Formula & Case & Functional & Remark & Result \\
\hline
pair of neutral B and Hf atoms in vacuum & state: lowest found, energy reference: free atoms & scalar-relativistic MP2 & not checked against measurements & E$_{int}$ at R = 0.5 Å 559.6 eV; E$_{int}$ at R = 0.6 Å 313.6 eV \\
isolated system of two neutral gallium atoms & state: lowest found, energy reference: free atoms & scalar-relativistic CCSD(T) & not checked against measurements & E$_{int}$ at R = 1.3 Å 25.08 eV; E$_{int}$ at R = 1.4 Å 16.00 eV; E$_{int}$ at R = 1.5 Å 10.07 eV; E$_{int}$ at R = 1.6 Å 6.125 eV; E$_{int}$ at R = 1.8 Å 1.702 eV; E$_{int}$ at R = 2 Å -0.249 eV \\
an isolated pair of neutral Mo and Os atoms & lowest electronic state found, relative to the separate atoms & scalar-relativistic MP2 & not checked against measurements; lacks spin-orbit coupling, which matters here; less sure, as one determinant describes the pair poorly; far from CCSD(T), as second order isn't enough & E$_{int}$ at R = 1.6 Å 0.405 eV; E$_{int}$ at R = 1.8 Å -5.477 eV \\
pair of neutral N and W atoms in vacuum & state: lowest found, energy reference: free atoms & scalar-relativistic LDA & not checked against measurements; lacks spin-orbit coupling, which matters here & E$_{int}$ at R = 1.4 Å -5.176 eV; E$_{int}$ at R = 1.5 Å -7.237 eV \\
an isolated pair of neutral Sc and Pt atoms & lowest electronic state found, relative to the separate atoms & scalar-relativistic ωB97M-V & not checked against measurements; lacks spin-orbit coupling, which matters here & E$_{int}$ at R = 1.6 Å 3.590 eV; E$_{int}$ at R = 1.8 Å -1.727 eV; E$_{int}$ at R = 2 Å -3.508 eV \\
pair of neutral Kr and Ru atoms in vacuum & state: lowest found, energy reference: free atoms & scalar-relativistic Hartree-Fock & not checked against measurements & E$_{int}$ at R = 2.4 Å 1.347 eV; E$_{int}$ at R = 2.6 Å 0.788 eV; E$_{int}$ at R = 2.8 Å 0.492 eV; E$_{int}$ at R = 3 Å 0.321 eV; E$_{int}$ at R = 3.25 Å 0.194 eV \\
pair of neutral Sb and Te atoms in vacuum & state: lowest found, energy reference: free atoms & scalar-relativistic ωB97M-V & not checked against measurements & E$_{int}$ at R = 2.4 Å -2.308 eV \\
an isolated pair of neutral O and Te atoms & lowest electronic state found, relative to the separate atoms & scalar-relativistic Hartree-Fock & not checked against measurements & E$_{int}$ at R = 0.5 Å 853.8 eV; E$_{int}$ at R = 0.6 Å 483.3 eV; E$_{int}$ at R = 0.7 Å 288.5 eV; E$_{int}$ at R = 0.8 Å 181.4 eV; E$_{int}$ at R = 0.9 Å 117.3 eV; E$_{int}$ at R = 1 Å 72.56 eV \\
an isolated pair of neutral F and Au atoms & lowest electronic state found, relative to the separate atoms & scalar-relativistic ωB97M-V & not checked against measurements & E$_{int}$ at R = 0.6 Å 585.7 eV; E$_{int}$ at R = 0.7 Å 334.2 eV; E$_{int}$ at R = 0.8 Å 198.3 eV; E$_{int}$ at R = 0.9 Å 119.9 eV; E$_{int}$ at R = 1 Å 72.31 eV; E$_{int}$ at R = 1.1 Å 42.58 eV \\
pair of neutral Ca and Mn atoms in vacuum & state: lowest found, energy reference: free atoms & scalar-relativistic MP2 & not checked against measurements; less sure, as one determinant describes the pair poorly & E$_{int}$ at R = 1.8 Å 5.444 eV; E$_{int}$ at R = 2 Å 4.288 eV; E$_{int}$ at R = 2.2 Å 2.507 eV; E$_{int}$ at R = 2.4 Å 2.081 eV; E$_{int}$ at R = 2.6 Å 1.435 eV; E$_{int}$ at R = 2.8 Å 1.077 eV \\
pair of neutral Si and Se atoms in vacuum & state: lowest found, energy reference: free atoms & scalar-relativistic r2SCAN & not checked against measurements & E$_{int}$ at R = 0.5 Å 967.6 eV; E$_{int}$ at R = 0.6 Å 550.2 eV; E$_{int}$ at R = 0.7 Å 316.9 eV; E$_{int}$ at R = 0.8 Å 192.8 eV; E$_{int}$ at R = 0.9 Å 123.4 eV; E$_{int}$ at R = 1 Å 81.25 eV \\
pair of neutral Hg and Bi atoms in vacuum & state: lowest found, energy reference: free atoms & scalar-relativistic ωB97M-V & not checked against measurements & E$_{int}$ at R = 0.45 Å 8520.4 eV; E$_{int}$ at R = 0.5 Å 5971.5 eV; E$_{int}$ at R = 0.6 Å 3197.3 eV; E$_{int}$ at R = 0.7 Å 1838.5 eV; E$_{int}$ at R = 0.8 Å 1098.3 eV; E$_{int}$ at R = 0.9 Å 678.1 eV \\
an isolated pair of neutral Mn and Cs atoms & lowest electronic state found, relative to the separate atoms & scalar-relativistic ωB97M-V & not checked against measurements & E$_{int}$ at R = 0.7 Å 658.8 eV; E$_{int}$ at R = 0.8 Å 412.3 eV; E$_{int}$ at R = 0.9 Å 260.8 eV; E$_{int}$ at R = 1 Å 164.1 eV; E$_{int}$ at R = 1.1 Å 106.8 eV; E$_{int}$ at R = 1.2 Å 71.83 eV \\
pair of neutral Ni and I atoms in vacuum & state: lowest found, energy reference: free atoms & scalar-relativistic LDA & not checked against measurements & E$_{int}$ at R = 2.2 Å -3.907 eV \\
pair of neutral Y and Hg atoms in vacuum & state: lowest found, energy reference: free atoms & scalar-relativistic ωB97M-V & not checked against measurements & E$_{int}$ at R = 0.35 Å 10539.1 eV; E$_{int}$ at R = 0.4 Å 7264.2 eV; E$_{int}$ at R = 0.45 Å 5093.9 eV; E$_{int}$ at R = 0.5 Å 3623.3 eV; E$_{int}$ at R = 0.6 Å 1973.5 eV; E$_{int}$ at R = 0.7 Å 1156.2 eV \\
pair of neutral Rh and I atoms in vacuum & state: lowest found, energy reference: free atoms & scalar-relativistic CCSD(T) & not checked against measurements & E$_{int}$ at R = 1.6 Å 16.71 eV; E$_{int}$ at R = 1.8 Å 4.796 eV; E$_{int}$ at R = 2 Å -0.150 eV; E$_{int}$ at R = 2.2 Å -2.016 eV \\
pair of neutral Ne and Al atoms in vacuum & state: lowest found, energy reference: free atoms & scalar-relativistic ωB97M-V & not checked against measurements & E$_{int}$ at R = 2.6 Å 0.107 eV; E$_{int}$ at R = 2.8 Å 0.047 eV; E$_{int}$ at R = 3 Å 0.015 eV \\
pair of neutral Li and Si atoms in vacuum & state: lowest found, energy reference: free atoms & scalar-relativistic MP2 & not checked against measurements & E$_{int}$ at R = 0.25 Å 697.2 eV; E$_{int}$ at R = 0.3 Å 500.8 eV; E$_{int}$ at R = 0.35 Å 371.6 eV; E$_{int}$ at R = 0.4 Å 277.3 eV; E$_{int}$ at R = 0.45 Å 207.6 eV; E$_{int}$ at R = 0.5 Å 156.4 eV \\
an isolated pair of neutral Co and Rb atoms & lowest electronic state found, relative to the separate atoms & scalar-relativistic r2SCAN & not checked against measurements; r2SCAN's free Co atom has a configuration that isn't the lowest in CCSD(T) & E$_{int}$ at R = 1.5 Å 9.842 eV; E$_{int}$ at R = 1.6 Å 6.257 eV; E$_{int}$ at R = 1.8 Å 2.152 eV; E$_{int}$ at R = 2 Å 0.521 eV; E$_{int}$ at R = 2.2 Å -0.311 eV; E$_{int}$ at R = 2.4 Å -0.830 eV \\
isolated system of two neutral tin atoms & state: lowest found, energy reference: free atoms & scalar-relativistic PBE0 & not checked against measurements & E$_{int}$ at R = 2.4 Å -1.818 eV \\
pair of neutral Ne and Ca atoms in vacuum & state: lowest found, energy reference: free atoms & scalar-relativistic MP2 & not checked against measurements & E$_{int}$ at R = 2.6 Å 0.291 eV; E$_{int}$ at R = 2.8 Å 0.208 eV; E$_{int}$ at R = 3 Å 0.146 eV; E$_{int}$ at R = 3.25 Å 0.089 eV; E$_{int}$ at R = 3.5 Å 0.051 eV \\
an isolated pair of neutral Cd and Sn atoms & lowest electronic state found, relative to the separate atoms & scalar-relativistic Hartree-Fock & not checked against measurements & E$_{int}$ at R = 0.8 Å 681.8 eV; E$_{int}$ at R = 0.9 Å 431.3 eV; E$_{int}$ at R = 1 Å 281.7 eV; E$_{int}$ at R = 1.1 Å 186.7 eV; E$_{int}$ at R = 1.2 Å 120.6 eV; E$_{int}$ at R = 1.3 Å 78.39 eV \\
pair of neutral Zn and Ru atoms in vacuum & state: lowest found, energy reference: free atoms & scalar-relativistic MP2 & not checked against measurements & E$_{int}$ at R = 2.2 Å -0.492 eV; E$_{int}$ at R = 2.4 Å -0.593 eV \\
pair of neutral Cu and Se atoms in vacuum & state: lowest found, energy reference: free atoms & scalar-relativistic PBE0 & not checked against measurements & E$_{int}$ at R = 0.25 Å 10055.8 eV; E$_{int}$ at R = 0.3 Å 6639.7 eV; E$_{int}$ at R = 0.35 Å 4388.0 eV; E$_{int}$ at R = 0.4 Å 2996.4 eV; E$_{int}$ at R = 0.45 Å 2132.1 eV; E$_{int}$ at R = 0.5 Å 1560.8 eV \\